Simulation summary

m-zirconium(IV) oxide, F-La pair ($\mathrm{F_{O}}$–$\mathrm{La_{Zr}}$), charge +1, spin 1/2, on the O site with 3 Zr at a mean 2.09 Å, about C1 symmetry, nucleus: Zr with 7 O at 2.03 to 2.47 Å, 2.06 Å from the atom with the most spin | HSE06 (remark: a lower, rearranged state exists; the isotropic part is numerically unsure by about 3 MHz; the isotropic part lacks core polarization) | ⁹¹Zr Fermi contact term A$_{iso}$ 15.2 MHz